compound & symmetry & system & functional & remark & result \\
\hline
AgNi intermetallic & P4/mmm, #123 & - & CHGNet 0.3.0 (machine-learned potential) & - & volume 14.4 Å³ per atom \\
CN2Zr3 & P-3m1, #164 & (11-20) in-plane biaxial strain of +0.75% & PET-OMat-S (machine-learned potential) & - & volume 12.6 Å³ per atom \\
MgZnO2 (magnesium zinc oxide) & C2/m, #12 & +2% [010] uniaxial strain & PBEsol & without LO-TO splitting & maximum zone-center phonon frequency (no LO-TO splitting) 562 cm^-1 \\
SeTeZn2 & P3m1, #156 & (11-20) in-plane biaxial strain of +1.5% & PBE & - & volume 27.1 Å³ per atom \\